LAK on r2SCAN geometries predicts that an O atom (bonded to 3 Ga; 2.94 Å from the defect) at an O vacancy (charge +2; the missing O was bonded to 2 Ga; nearest metals Ga at 2.7 Å, Ga at 2.7 Å, Ga at 2.9 Å, Ga at 2.9 Å and Ga at 3.4 Å) in non-crystalline In-Ga oxide of metal composition In:Ga = 1:5 (remark: such values missed their lab check; a learned potential made the glass; includes a lasting rearrangement of the glass) has a ¹⁷O NMR quadrupolar coupling parameter C_Q of 5.37 MHz.
r²SCAN predicts that an O atom (bonded to 1 Ga and 2 Zn at 1.84 to 1.96 Å) in amorphous Ga-Zn oxide (Ga:Zn = 1:2) (defect-free, quenched sample 7) (remark: such values missed their lab check; a learned potential made the glass) has a ¹⁷O NMR quadrupolar coupling parameter C_Q of -5.25 MHz and an EFG asymmetry parameter η of 0.79.
LAK on r2SCAN geometries gives an O atom (neighbours Ga at 1.87 Å (which has 4 O), Zn at 1.96 Å (4 O), In at 2.12 Å (5 O), Zn at 2.20 Å (5 O); 2.83 Å from the defect) at an O vacancy holding one H (charge +1; as H on metal; the missing O was bonded to 2 In and 1 Ga; nearest metals In at 2.1 Å, In at 2.3 Å, Ga at 2.7 Å, Zn at 3.0 Å and Ga at 3.2 Å) in amorphous In-Ga-Zn-O (In:Ga:Zn = 2:1:3) (remark: such values missed their lab check; a learned potential made the glass; includes a lasting rearrangement of the glass) a ¹⁷O NMR quadrupolar coupling parameter C_Q of -3.81 MHz and an EFG asymmetry parameter η of 0.84.
HSE06 on r2SCAN geometries predicts that an O atom (bonded to 2 In and 1 Ga; 2.99 Å from the defect) at interstitial H (charge +1; as a hydroxyl; nearest metals Ga at 2.4 Å, In at 2.5 Å, Ga at 2.5 Å, Ga at 2.8 Å and Ga at 3.0 Å) in amorphous In-Ga-Zn oxide (In:Ga:Zn = 2:3:1) (remark: such values missed their lab check; a learned potential made the glass; includes a lasting rearrangement of the glass) has a ¹⁷O NMR quadrupolar coupling parameter C_Q of 6.27 MHz.
r²SCAN gives an O atom (bonded to 3 In; 2.98 Å from the defect) at interstitial H (charge +1; as a hydroxyl; nearest metals In at 2.6 Å, Zn at 2.6 Å, In at 2.7 Å, In at 2.7 Å and In at 3.0 Å) in non-crystalline In-Zn oxide of metal composition In:Zn = 2:1 (remark: such values missed their lab check; a learned potential made the glass; includes a lasting rearrangement of the glass) a ¹⁷O NMR quadrupolar coupling parameter C_Q of 3.85 MHz and an EFG asymmetry parameter η of 0.57.
HSE06 on r2SCAN geometries gives an O atom (bonded to 2 In and 1 Zn at 1.92 to 2.25 Å) in non-crystalline In-Zn oxide of metal composition In:Zn = 1:1 (quenched, defect-free, sample ID 7) (remark: such values missed their lab check; a learned potential made the glass; the sign means little, as η is near 1) a ¹⁷O NMR quadrupolar coupling parameter C_Q of -4.56 MHz.
HSE06 on r2SCAN geometries gives an O atom (bonded to 1 In and 2 Ga; 3.47 Å from the defect) at an O vacancy holding two H (charge +2; as one H on metal and a hydroxyl; the missing O was bonded to 1 In, 1 Ga and 1 Zn; nearest metals Zn at 1.9 Å, Ga at 1.9 Å, In at 2.3 Å, Ga at 3.3 Å and In at 3.7 Å) in amorphous In-Ga-Zn-O (In:Ga:Zn = 3:2:1) (remark: such values missed their lab check; a learned potential made the glass) a ¹⁷O NMR quadrupolar coupling parameter C_Q of 5.80 MHz.
HSE06 on r2SCAN geometries gives an O atom (bonded to 2 In and 1 Ga; 3.78 Å from the defect) at interstitial H (charge -1; as a hydroxyl; nearest metals Ga at 2.3 Å, Ga at 2.6 Å, In at 2.6 Å, Ga at 2.6 Å and In at 2.7 Å) in non-crystalline In-Ga oxide of metal composition In:Ga = 1:1 (remark: such values missed their lab check; a learned potential made the glass; metals trap two of the electrons, and in HSE06 such forms are almost never as stable as charge +1; includes a lasting rearrangement of the glass) a ¹⁷O NMR quadrupolar coupling parameter C_Q of 5.33 MHz.